{"formula": "the reaction Ru(dmpd)2* → Ru(CH3C(CH)CHC(CH2)CH3)(dmpd)* + H* on Ru(0001) precovered with 5.0 H per nm²", "case": "1.59 nm² cell, dmpd: 2,4-dimethylpentadienyl", "xc": "optB88-vdW//rev-vdW-DF2", "remark": "the same calculation in rev-vdW-DF2 missed its lab check on clean surfaces' barriers; the search may have missed a lower arrangement of the layer; the barrier may be too low, as DFT didn't follow the whole path; no saddle, as the path falls straight to the products", "peak energy of the proposed reaction pathway with respect to the adsorbed reactant [eV]": 0.21}
{"formula": "AlClI₂* -> AlClI* + I* on γ-TiAl(110) with Al termination", "xc": "rev-vdW-DF2", "remark": "this method missed its lab check; no saddle was found on the path", "peak energy of the proposed reaction pathway with respect to the adsorbed reactant [eV]": 0.04, "energy of the highest point on the proposed path relative to the gas-phase reactant [eV]": -2.20}
{"formula": "I transfer from adsorbed Al(CH₃CH(CH₂)CH₃)2I to the Al-terminated Al₃Ti(110) surface to leave adsorbed Al(CH₃CH(CH₂)CH₃)2", "xc": "optB88-vdW//rev-vdW-DF2", "remark": "the same calculation in rev-vdW-DF2 missed its lab check; no saddle, as the path falls straight to the products; further bonds break past the saddle; the top lies below the separated reactants or products", "peak energy of the proposed reaction pathway with respect to the adsorbed reactant [eV]": -0.08, "energy of the highest point on the proposed path relative to the gas-phase reactant [eV]": -1.57}
{"formula": "surface reaction Rh(CH₂CHCH₂)(CO)_ads → Rh(CO)_ads + CH₂CHCH₂_ads over Rh(211)", "xc": "r²SCAN+rVV10//rev-vdW-DF2", "remark": "the same calculation in rev-vdW-DF2 missed its lab check; no saddle, and the path may rise further; the slab's lower magnetic state isn't used", "peak energy of the proposed reaction pathway with respect to the adsorbed reactant [eV]": 0.06}
{"formula": "reaction AlH(acac)* → Al(acac)* + H* on Mo(110)", "case": "acac: acetylacetonate", "xc": "rev-vdW-DF2", "remark": "this method missed its lab check; no saddle, as the path falls straight to the products", "peak energy of the proposed reaction pathway with respect to the adsorbed reactant [eV]": 0.12}
{"formula": "reaction AlH2(Cp)* → AlH2* + (Cp)* on Al/Ni-terminated NiAl(110)", "xc": "optB88-vdW//rev-vdW-DF2", "remark": "the same calculation in rev-vdW-DF2 missed its lab check; no saddle was found on the path", "peak energy of the proposed reaction pathway with respect to the adsorbed reactant [eV]": 0.61, "energy of the highest point on the proposed path relative to the gas-phase reactant [eV]": -1.33}
{"formula": "surface reaction H₂(ad) → 2 H(ad) on Ir(111) with coadsorbed acetylacetonate (acac) at 3.1 nm⁻²", "case": "1.61 nm² cell, acac: acetylacetonate", "xc": "rev-vdW-DF2", "remark": "this method missed its lab check on clean surfaces' barriers; an adsorbed state may be short-lived; only a state on top of the layer, and a chemisorbed one may have been missed; it may split as it lands; the layer has a lower arrangement that the search missed; the search may have missed a lower arrangement of the layer; no saddle, as the path falls straight to the products; the top lies below the separated reactants or products", "peak energy of the proposed reaction pathway with respect to the adsorbed reactant [eV]": -0.09}
{"formula": "reaction Ti(CH3)Cp2* → TiCp2* + CH3* on Si-terminated C54-TiSi2(111)", "xc": "optB88-vdW//rev-vdW-DF2", "remark": "the same calculation in rev-vdW-DF2 missed its lab check; no saddle, as the path falls straight to the products", "peak energy of the proposed reaction pathway with respect to the adsorbed reactant [eV]": 0.33}
{"formula": "splitting of chemisorbed SiFI into adsorbed SiI and a fluorine adatom on Si-terminated MoSi₂(112) with the tetragonal structure", "xc": "r²SCAN+rVV10//rev-vdW-DF2", "remark": "the same calculation in rev-vdW-DF2 missed its lab check; the surface itself rearranges; no saddle was found on the path", "peak energy of the proposed reaction pathway with respect to the adsorbed reactant [eV]": 0.76}
{"formula": "splitting of surface-bound Ta(HCl)(NH₂)Cl₃ into surface-bound Ta(NH₂)Cl₃ and HCl on the nitrogen-terminated (101̄1) face of the epsilon phase of TaN", "xc": "r²SCAN+rVV10//rev-vdW-DF2", "remark": "the same calculation in rev-vdW-DF2 missed its lab check; freeing the products takes more than this barrier; no saddle, and the path may rise further; a reactant or product has no intact minimum", "peak energy of the proposed reaction pathway with respect to the adsorbed reactant [eV]": 0.00}
{"formula": "decomposition of surface-bound Al(C₂H₅)₂Br to surface-bound Al(C₂H₅)Br and C₂H₅ on aluminum-terminated Al₃Ta(110)", "xc": "RPBE//rev-vdW-DF2", "remark": "no saddle was found on the path", "peak energy of the proposed reaction pathway with respect to the adsorbed reactant [eV]": 0.04, "energy of the highest point on the proposed path relative to the gas-phase reactant [eV]": -0.51}
{"formula": "decomposition of surface-bound CH₃N(CH₃)CH₂CH to surface-bound N(CH₃)₂ and CH₂CH on silicon-terminated CoSi₂(111)", "xc": "r²SCAN+rVV10//rev-vdW-DF2", "remark": "the same calculation in rev-vdW-DF2 missed its lab check; no saddle was found on the path", "peak energy of the proposed reaction pathway with respect to the adsorbed reactant [eV]": 0.94}